Simulation summary

Formula, Case, Method, Net spin on the atom (in its Voronoi cell) [electrons]
diamond cubic Si, "substitutional In dopant next to a substitutional B dopant (In_Si–B_Si), charge -1, spin 1/2, about C3v symmetry, nucleus: Si with 4 Si at 2.36 to 2.39 Å, 3.54 Å from the atom with the most spin, mean of 3 alike", r²SCAN on HSE06 geometries, 0.046